DFT results

At the HISS level, the (010) surface of NbVO5 (space group P21/m) (3.7 Å film) shows a theoretical direct gap E_g,dir of 4.632 eV.

According to hybrid DFT (HSE06), the neutral Ru vacancy in Mo2RuAl5 (space group P4/mmm) (32-atom cell, μ_i = μ_i(pure element)) (remark: doubtful: it includes the strain energy of another functional's geometry) has a defect formation energy of 0.45 eV.